Computed values

SOGGA predicts that the (110) surface of Y3CTe (Cmcm) (film thickness 14.6 Å) has an electron work function of 2.9 eV.

TM gives the (100) surface of HgCd4S4Se (Imm2) (film thickness 8.3 Å) (remark: doubtful: it includes the strain energy of another functional's geometry) a specific surface energy of 0.4 J/m2.

HISS gives GaInSSe (P3m1) a calculated lowest direct band-gap energy E_dir of 1.873 eV and a hole eff. mass (directional harmonic avg.) of 0.447 m_e.

HSE06 hybrid DFT gives the (100) surface of CuLaS2 (Pnma) (film thickness 14.3 Å) a calculated bandgap of 2.8 eV.

r2SCAN meta-GGA gives a neutral Ru vacancy in HfCrRuAl (F-43m) (32-atom cell, from the pure elements) a defect formation enthalpy ΔHf of 3.3 eV.

HISS gives a (110) thin film of PtRu3GeSi3 (~11 Å thick, outermost Si replaced by Pb) (remark: doubtful) a density of electronic states g(E) within roughly 0.2 eV on either side of the Fermi level of 0.266 states/eV per atom.

r2SCAN meta-GGA predicts that the (100) surface of SnSi4C2Ge3 (Imm2) (3.5 Å film) has an EA of 4.0 eV.

SOGGA gives the (110) surface of CoLiNa2H6 (Fm-3m) (film thickness 7.4 Å) an EA of 2.7 eV.

MACE-MPA-0+D3(BJ) (machine-learned potential) predicts that CuScOS (R-3m) (remark: without LO-TO splitting) has a highest-frequency Γ mode without LO–TO splitting of 444 cm-1.

rev-vdW-DF2 gives Ta substituting for Nb in NbPt6In (P4/mmm) (1 in 4) (remark: doubtful: it includes the strain energy of another functional's geometry) a ΔE_sub of -0.4 eV.

WC gives Pb(Cu) (site 1 of 2) in kesterite CZGS (1 of 8 replaced) a calculated max. energy gap near EF of 0.357 eV and a calculated gap between the highest occupied and lowest unoccupied levels of 0.000 eV. Measurements on undoped Cu2ZnGeS4 (kesterite, I-4) find an optical gap of 1.85 eV (powder, 298 K, direct-transition Tauc plot, synthesized with 5% sulfur excess, diffuse reflectance).

DFT-LDA predicts that Sb(Zr) in PZT 50/50 (Pb2ZrTiO6) (Cm) (1 of 4 replaced) (remark: doubtful: it includes the strain energy of another functional's geometry) has a ΔE_sub of 8.0 eV.

r2SCAN meta-GGA gives Al substituting for Ge in SnGe3Te4 (R3m) (1 in 12) a cell length a of 8.502 Å, a lattice parameter c of 11.31 Å, a mean distance between the dopant and its 6 nearest neighbours of 3.029 Å and a ΔV/V (per-atom volumes) of -0.785 %.

PET-OMAD-S (machine-learned potential) gives a neutral Si vacancy in Hf5C3Si2 (C2/m) (30-atom cell, from the pure elements) a defect formation enthalpy ΔHf of 2.3 eV.

DFT-LDA predicts that Fe(Ge) (site 1 of 2) in germanium(IV) sulfide (GeS2) (Fdd2) (1 of 12 replaced) has a total spin magnetic moment of the cell of 4 Bohr magnetons and a maximum atom-resolved spin moment of 3.181 Bohr magnetons.

r2SCAN+SOC gives the (100) surface of AlTa4Si (I422) (film thickness 6.2 Å) a specific surface energy of 3.2 J/m2.